First-principles data

Calculations on AgHg₂AlTe₄ (I4̄2m) with derived from HSE06, and from the study of doping limits (r2SCAN+rVV10, against HSE06's band edges) yield an energy difference between the n-type and p-type doping limits of 0.54 eV.
Calculations on HoH₂I (R3̄m) with derived from HSE06, and from the study of doping limits (r2SCAN+rVV10, against HSE06's band edges) yield an energy difference between the n-type and p-type doping limits of 1.96 eV.
Calculations on Cu2Ga2TeSe3 (C2) with derived from HSE06, and from the study of doping limits (r2SCAN, against HSE06's band edges) yield an energy difference between the n-type and p-type doping limits of 1.05 eV.
Calculations on In₂AsP (P4̄m2) with derived from HSE06, and from the study of doping limits (r2SCAN+rVV10, against HSE06's band edges) yield an energy difference between the n-type and p-type doping limits of 2.45 eV.
Calculations on Ba2As2S5 (Pca21) with derived from HSE06, and from the study of doping limits (r2SCAN+rVV10, against HSE06's band edges) yield an energy difference between the n-type and p-type doping limits of 2.01 eV.
Calculations on vacancy-ordered double perovskite cesium hexabromostannate(IV) with derived from HSE06, and from the study of doping limits (r2SCAN, against HSE06's band edges) yield an energy difference between the n-type and p-type doping limits of 2.82 eV.
Calculations on BaZn2O3 (Cmc21) with derived from HSE06, and from the study of doping limits (r2SCAN, against HSE06's band edges) yield an energy difference between the n-type and p-type doping limits of 2.85 eV.
With derived from HSE06, and from the study of doping limits (r2SCAN+rVV10, against HSE06's band edges), we obtain for Cd₄ZnSe₅ (I4̄m2) an energy difference between the n-type and p-type doping limits of 2.56 eV.
Calculations on K₂NaBP₂ (C2/m) with derived from HSE06, and from the study of doping limits (r2SCAN, against HSE06's band edges) yield an energy difference between the n-type and p-type doping limits of 1.89 eV.
With derived from HSE06, and from the study of doping limits (r2SCAN+rVV10, against HSE06's band edges), we obtain for MgInGaTe₄ (I4̄) an energy difference between the n-type and p-type doping limits of 0.73 eV.
Calculations on HgZn₃Te₄ (P4̄3m) with derived from HSE06, and from the study of doping limits (r2SCAN+rVV10, against HSE06's band edges) yield an energy difference between the n-type and p-type doping limits of 1.63 eV.
Calculations on Li2CdZnP2 (R3m) with derived from HSE06, and from the study of doping limits (r2SCAN, against HSE06's band edges) yield an energy difference between the n-type and p-type doping limits of 1.10 eV.
With derived from HSE06, and from the study of doping limits (r2SCAN, against HSE06's band edges), we obtain for PtGeS (Pca2₁) an energy difference between the n-type and p-type doping limits of 2.59 eV.
With derived from HSE06, and from the study of doping limits (r2SCAN, against HSE06's band edges), we obtain for Sm₂MgS₄ (Fd3̄m) an energy difference between the n-type and p-type doping limits of 2.32 eV.
Calculations on LN-type zinc metatitanate with derived from HSE06, and from the study of doping limits (r2SCAN, against HSE06's band edges) yield an energy difference between the n-type and p-type doping limits of 1.61 eV.
With derived from HSE06, and from the study of doping limits (r2SCAN+rVV10, against HSE06's band edges), we obtain for marcasite-type osmium diphosphide (Pnnm) an energy difference between the n-type and p-type doping limits of 3.14 eV.